rhombohedral BFO (R3c), platinum replacing bismuth (Pt_Bi), 1 out of 8; HLE16; net spin moment of the cell: 1 μB; largest spin moment on one atom: 3.898 μB
TlTaF6 (R-3), neutral hydrogen interstitial (H_i), 32-atom supercell; r2SCAN; net spin moment of the cell: 1 μB; largest spin moment on one atom: 0.398 μB
KB3H8 (P2_1/m, #11), zinc atom occupying a boron lattice site (4-fold site), with 8.33% zinc; r2SCAN; net spin moment of the cell: 0.999 μB; largest spin moment on one atom: 0.191 μB
Pt2Ni3Cu5 (P-6m2), gold replacing nickel (Au_Ni) (site 2 of 2), 16.7% Au substitution; LDA (remark: doubtful); net spin moment of the cell: 0.015 μB
KBa2TlI6 (R3), cesium replacing barium (Cs_Ba) (site 1 of 2), 1 out of 8; r2SCAN+D4; net spin moment of the cell: 1 μB; largest spin moment on one atom: 0.234 μB
Ga5AlN6 (Pm), neutral gallium vacancy defect (Vac_Ga) (site 1 of 5), 24-atom supercell; rMS-RPBEl; net spin moment of the cell: 3.001 μB; largest spin moment on one atom: 0.526 μB
cinnabar (HgS) (P3221), Mo substituting for Hg, 1 in 12; LDA (remark: doubtful: the moment doesn't fit the electron count, so bands are partly filled on this k-mesh); net spin moment of the cell: 2.222 μB; largest spin moment on one atom: 1.618 μB
Al2BAs3 (Imm2), selenium replacing arsenic (Se_As) (next to 2 Al and 2 B), 1 out of 27; PBEsol (remark: doubtful: the moment doesn't fit the electron count, so bands are partly filled on this k-mesh); net spin moment of the cell: 0.562 μB; largest spin moment on one atom: 0.148 μB
CrZnSF5 (P1), neutral oxygen interstitial (O_i), 32-atom supercell; r2SCAN+rVV10; net spin moment of the cell: 12 μB; largest spin moment on one atom: 2.541 μB
ZrV2Te6, bismuth replacing tellurium (Bi_Te) (next to 2 V and 1 Zr) in a sheet, 1 out of 18; HISS (remark: doubtful); net spin moment of the cell: 11.22 μB
HMnNiO3 (Cmc21), silver replacing manganese (Ag_Mn), 1 out of 4; r2SCAN+rVV10; net spin moment of the cell: 4 μB; largest spin moment on one atom: 3.356 μB
Si2CN4 (Pc), iron replacing silicon (Fe_Si), 1 out of 8; PBEsol (remark: doubtful: it relaxed to a cell whose proportions differ from the given one's by over 8%); net spin moment of the cell: 4 μB; largest spin moment on one atom: 2.752 μB
scheelite-type BaWO4 (I41/a), Ag substituting for W, 1 in 8; r2SCAN; net spin moment of the cell: 3 μB; largest spin moment on one atom: 0.616 μB
Sr2CoZnO2Se2 (Cm), sulfur replacing oxygen (S_O) (next to 1 Zn), 1 out of 8; LDA+U; net spin moment of the cell: 0.000 μB; largest spin moment on one atom: 2.474 μB
ordered In0.25Ga0.75P0.875As0.125 (Cm), neutral antisite phosphorus on the gallium sublattice (P_Ga) (site 4 of 4), 32-atom supercell; HSE06; net spin moment of the cell: 0.000 μB; largest spin moment on one atom: 0.000 μB
SrCa2PbTe4 (P2/m), neutral hydrogen interstitial (H_i), 32-atom supercell; LDA; net spin moment of the cell: 0.999 μB; largest spin moment on one atom: 0.160 μB
Li4CaSb2 (R-3m), manganese replacing lithium (Mn_Li) (11-fold site), 1 out of 28; PBEsol (remark: doubtful: the moment doesn't fit the electron count, so bands are partly filled on this k-mesh); net spin moment of the cell: 4.75 μB; largest spin moment on one atom: 4.006 μB
ilmenite-type zinc metatitanate (R-3), rhodium replacing titanium (Rh_Ti), 1 out of 8; PBEsol+U; net spin moment of the cell: 1 μB; largest spin moment on one atom: 0.536 μB
ordered In0.5Ga1.5NAs (P3m1), neutral indium vacancy defect (Vac_In), 32-atom supercell; r2SCAN (remark: doubtful: the moment doesn't fit the electron count, so bands are partly filled on this k-mesh); net spin moment of the cell: 0.668 μB; largest spin moment on one atom: 0.114 μB
Cs2NaAuF6 (I4/mmm), sulfur replacing fluorine (S_F) (6-fold site), 1 out of 18; WC; net spin moment of the cell: 1 μB; largest spin moment on one atom: 0.677 μB
digallium tritelluride (I41md), antimony replacing tellurium (Sb_Te) (2-fold site), 1 out of 18; PBEsol (remark: doubtful: the moment doesn't fit the electron count, so bands are partly filled on this k-mesh); net spin moment of the cell: 0.716 μB; largest spin moment on one atom: 0.238 μB
ordered CdS0.6Te0.4 (Cm), antimony replacing tellurium (Sb_Te), 1 out of 6; vdW-DF2 (remark: doubtful: the moment doesn't fit the electron count, so bands are partly filled on this k-mesh); net spin moment of the cell: 0.658 μB; largest spin moment on one atom: 0.123 μB
Mg3Ga2SnO8 (Cm), neutral gallium vacancy defect (Vac_Ga) (site 2 of 2), 28-atom supercell; r2SCAN; net spin moment of the cell: 3 μB; largest spin moment on one atom: 0.716 μB
BaB2PbO6 (R-3), nitrogen replacing oxygen (N_O), 1 out of 24; r2SCAN; net spin moment of the cell: 1 μB; largest spin moment on one atom: 0.528 μB